DFT results

Formula; Space group; Theory; Remark; Formation energy referenced to the P-3m1 phases of BaAlP₂O₈ and BaAlAs₂O₈ [meV per atom]
BaAlAsPO8; P3m1; r2SCAN meta-GGA; doubtful: the cell and its end members may not have kept one structure; 11.77